Computed values

crystal; case; functional; remark; scatter (1σ) of the initial-state O 1s binding-energy shift (among 31 sites, each averaged over the O other than a hydroxyl's within 4 Å of the defect, relative to the same atoms without it) [eV]
amorphous Ga₂O₃ (a-Ga₂O₃); interstitial H (charge +1); DFT-r2SCAN; "not checked against measurements; a learned potential made the glass; with the core hole its sign may differ; some sites include a lasting rearrangement of the glass"; 0.07